Calculated properties

When V2Pd3 (space group I4/mmm) is calculated with MEAM (force field), the c44 is 102.8 GPa, the ν (Hill average) is 0.372, the polycrystalline P-wave velocity is 5.518 km/s, the speed of sound (shear waves, polycrystal) is 2.492 km/s and the Debye temperature Θ_D from the average sound velocity is 343.5 K. We ran PBEsol on the In2Al2AsSb3(010) surface (space group P1) (6.6 Å thick) (remark: doubtful: the gap is so narrow that the bands may be crossed or inverted) and found that its calculated smallest direct gap is 0.283 eV. We ran PBEsol on La2Pd3AgGe4 (space group P-4m2) and found that its DOS near E_F (about ±0.4 eV) is 0.487 states/eV per atom. When the point defect Ti_Si in hexagonal MoSi2 (sublattice concentration 1/18) is calculated with revTPSS, the calculated electronic gap between occupied and empty levels is 0.000 eV.